Calculated properties

WF6 adsorbate on a bare m-HfO2(-111) slab (coverage 0.76 per nm², reacted: split into WF5 (on Hf and O) and F (on Hf), 1 W-F bond opened) was studied in ωB97M-V//r2SCAN+rVV10 (remark: not checked against measurements; other products may be lower), where its adsorption energy with surface reaction, referenced to the gas-phase molecule (exothermic negative) equals -3.13 eV.
Within r2SCAN+rVV10, SiPh(OMe)3 adsorbed on bare RuO2(110) (coverage 0.85 per nm², reacted: split into SiC8H11O2 (on O and Ru) and CH3O (on Ru), 1 Si-O bond opened) (remark: this method missed its lab check; the slab's magnetism is unchecked; the slab's magnetism is probably much exaggerated; other products may be lower) is found to have an adsorption energy with surface reaction, referenced to the gas-phase molecule (exothermic negative) of -3.58 eV.
Within r2SCAN+rVV10, Co(0001) with adsorbed InCl3 and no other surface species or termination layer (coverage 1.19 per nm², reacted: split into In (on Co) and 3 × Cl (on Co), 3 In-Cl bonds opened) (remark: this method missed its lab check; counts from the monomer, though the vapour can be largely dimers; other products may be lower) is found to have an adsorption energy with surface reaction, referenced to the gas-phase molecule (exothermic negative) of -4.45 eV.
Within rev-vdW-DF2//r2SCAN+rVV10, NH3 adsorbed on zinc-blende ZnS(110), with one H2S for each top Zn, a third of them split into SH and H (coverage 0.82 per nm², reacted: NH4 (with H from the surface, unbound)) (remark: not checked against measurements; the surface is metastable, as it has a lower form; other products may be lower) is found to have an adsorption energy with surface reaction, referenced to the gas-phase molecule (exothermic negative) of -0.88 eV.
PCl3 adsorbed at the bare (0001) face of α-Al2O3 (coverage 0.73 per nm², reacted: split into P (on O) and 3 × Cl (on Al), 3 P-Cl bonds opened) was studied in rev-vdW-DF2//r2SCAN+rVV10 (remark: not checked against measurements; other products may be lower), where its adsorption energy with surface reaction, referenced to the gas-phase molecule (exothermic negative) equals -4.49 eV.
Within vdW-DF2, BCl3 on a (2×1)-O overlayer at threefold hollows on Mo(110), θ_O = 1/2 ML (coverage 0.89 per nm², reacted: split into BCl2 (on Mo and O) and Cl (on Mo), 1 B-Cl bond opened) (remark: not checked against measurements; other products may be lower) is found to have an adsorption energy with surface reaction, referenced to the gas-phase molecule (exothermic negative) of -1.67 eV.
GaN(0001) with OH on three of every four top Ga atoms and H2O on the fourth, with adsorbed ZrCl4 (coverage 0.95 per nm², reacted: split into ZrCl3 (on O) and Cl (on Ga), 1 Zr-Cl bond opened) was studied in ωB97M-V//r2SCAN+rVV10 (remark: not checked against measurements; the slab has an unscreened polarization field; the surface is metastable, as it has a lower form; other products may be lower), where its adsorption energy with surface reaction, referenced to the gas-phase molecule (exothermic negative) equals -2.90 eV.
ZrCl4 adsorbed on bare Si(100), with buckled dimers (p(2×2)) (coverage 0.85 per nm², reacted: split into ZrCl2 (on Si) and 2 × Cl (on Si), 2 Zr-Cl bonds opened) was studied in rev-vdW-DF2//r2SCAN+rVV10 (remark: the same calculation in r2SCAN+rVV10 missed its lab check; other products may be lower), where its adsorption energy with surface reaction, referenced to the gas-phase molecule (exothermic negative) equals -2.21 eV.
atomic N adsorbed on Ru(0001), with a full layer of H in fcc hollows (coverage 0.99 per nm², reacted: NH (with H from the surface, on Ru)) was studied in r2SCAN+rVV10 (remark: not checked against measurements; other products may be lower), where its adsorption energy with surface reaction, referenced to the gas-phase molecule (exothermic negative) equals -5.39 eV.
SiH4 adsorbed on fluorinated rutile TiO2(110), with 5.2 terminal F and 5.2 bridging F per nm² (coverage 0.87 per nm², reacted: split into SiH2F2 (with F2 from the surface, unbound) and H2 (unbound), 2 Si-H bonds opened and 1 H-H bond formed) was studied in r2SCAN+rVV10 (remark: not checked against measurements; electrons probably enter the slab's conduction band, so it's sensitive to the cell and method; depends on the slab's thickness; the surface is metastable, as it has a lower form; other products may be lower), where its adsorption energy with surface reaction, referenced to the gas-phase molecule (exothermic negative) equals -2.32 eV.
adsorbed F2 on a fluorinated monoclinic ZrO2 (-111) surface carrying 18.0 F atoms per nm² (coverage 0.75 per nm², reacted: split into 2 × F (on Zr), 1 F-F bond opened) was studied in ωB97M-V//r2SCAN+rVV10 (remark: not checked against measurements; the surface is metastable, as it has a lower form; other products may be lower), where its adsorption energy with surface reaction, referenced to the gas-phase molecule (exothermic negative) equals -2.39 eV.
Within vdW-DF2, SiH2I2 adsorbed on TiN(111), with a full layer of NH in the places of the next N (coverage 1.08 per nm², reacted: split into SiH2 (on N) and 2 × I (unbound), 2 I-Si bonds opened) (remark: not checked against measurements; an idealized termination; other products may be lower) is found to have an adsorption energy with surface reaction, referenced to the gas-phase molecule (exothermic negative) of -0.33 eV.
O3 adsorbed on β-Si3N4(0001) with 6.0 NH2 and 6.0 NH per nm² (coverage 0.67 per nm², reacted: split into O2 (on Si) and NOH2 (with NH2 from the surface, unbound), 1 O-O bond opened) was studied in RPBE-D3//r2SCAN+rVV10 (remark: not checked against measurements; other products may be lower), where its adsorption energy with surface reaction, referenced to the gas-phase molecule (exothermic negative) equals -1.27 eV.
Within r2SCAN+rVV10, CO/hydroxylated bixbyite In2O3(111), bridging OH density 3.4 nm⁻² (coverage 0.56 per nm², reacted: CHO2 (with OH from the surface, on In)) (remark: not checked against measurements; other products may be lower) is found to have an adsorption energy with surface reaction, referenced to the gas-phase molecule (exothermic negative) of -0.55 eV.
Within RPBE-D3//r2SCAN+rVV10, H2S on clean amorphous InGaZnO4 (coverage 0.86 per nm², reacted: split into SH (on Zn) and H (on O), 1 S-H bond opened) (remark: not checked against measurements; one small patch, and a learned potential made the glass; other products may be lower) is found to have an adsorption energy with surface reaction, referenced to the gas-phase molecule (exothermic negative) of -1.78 eV.
Within r2SCAN+rVV10, HCl adsorbed on fluorinated hexagonal La2O3(0001), with 15.0 F per nm² (coverage 0.83 per nm², reacted: split into Cl (on La) and H (on F), 1 Cl-H bond opened) (remark: not checked against measurements; one of several forms of this termination; the surface is metastable, as it has a lower form; other products may be lower) is found to have an adsorption energy with surface reaction, referenced to the gas-phase molecule (exothermic negative) of -0.58 eV.
Within r2SCAN+rVV10, AlMe2Cl adsorbed on bare RuAl(110) (coverage 1.00 per nm², reacted: split into AlC2H6 (on Ru) and Cl (on Al and Ru), 1 Al-Cl bond opened) (remark: this method missed its lab check; counts from the monomer, though the vapour can be largely dimers; other products may be lower) is found to have an adsorption energy with surface reaction, referenced to the gas-phase molecule (exothermic negative) of -2.48 eV.
Within r2SCAN+rVV10, GaMe3 adsorbed on bare Ge(100), with buckled dimers (p(2×2)) (coverage 0.78 per nm², reacted: split into GaC2H6 (on Ge) and CH3 (on Ge), 1 Ga-C bond opened) (remark: this method missed its lab check; other products may be lower) is found to have an adsorption energy with surface reaction, referenced to the gas-phase molecule (exothermic negative) of -2.12 eV.
Si(OEt)4 adsorbed on Ir(111), with a quarter layer of O in fcc hollows (2×2) (coverage 0.98 per nm², reacted: split into SiC6H15O3 (on Ir and O) and C2H5O (on Ir), 1 Si-O bond opened) was studied in r2SCAN+rVV10 (remark: not checked against measurements; other products may be lower), where its adsorption energy with surface reaction, referenced to the gas-phase molecule (exothermic negative) equals -1.68 eV.
Within RPBE, Nb(110) with adsorbed SiH4 and no other surface species or termination layer (coverage 0.81 per nm², reacted: split into SiH (on Nb) and 3 × H (on Nb), 3 Si-H bonds opened) (remark: the same calculation in r2SCAN+rVV10 missed its lab check) is found to have an adsorption energy with surface reaction, referenced to the gas-phase molecule (exothermic negative) of -3.02 eV.
Me3Ga on the clean (111) face of Cu2O (coverage 0.81 per nm², reacted: split into GaC2H6 (on O) and CH3O (with O from the surface, unbound), 1 Ga-C bond opened) was studied in r2SCAN+rVV10 (remark: not checked against measurements; other products may be lower), where its adsorption energy with surface reaction, referenced to the gas-phase molecule (exothermic negative) equals -2.36 eV.
Within vdW-DF2, Cu(111) with adsorbed Br2 and no other surface species or termination layer (coverage 1.14 per nm², reacted: split into 2 × Br (on Cu), 1 Br-Br bond opened) (remark: the same calculation in r2SCAN+rVV10 missed its lab check) is found to have an adsorption energy with surface reaction, referenced to the gas-phase molecule (exothermic negative) of -3.11 eV.
Within rev-vdW-DF2//r2SCAN+rVV10, SiCl4 on bare wurtzite-structured ZnO(10-10) (coverage 0.75 per nm², reacted: split into SiCl3 (on O and Zn) and Cl (on Zn), 1 Si-Cl bond opened) (remark: not checked against measurements; other products may be lower) is found to have an adsorption energy with surface reaction, referenced to the gas-phase molecule (exothermic negative) of -2.36 eV.
SiMe3(OMe) adsorbed on bare θ-TaN(0001), ending in Ta (coverage 1.12 per nm², reacted: split into SiC3H9O (on Ta), CH2 (on Ta) and H (on Ta), 1 Si-C and 1 C-H bonds opened) was studied in rev-vdW-DF2 (remark: the same calculation in r2SCAN+rVV10 missed its lab check; the surface is metastable, as it has a lower form; other products may be lower), where its adsorption energy with surface reaction, referenced to the gas-phase molecule (exothermic negative) equals -4.40 eV.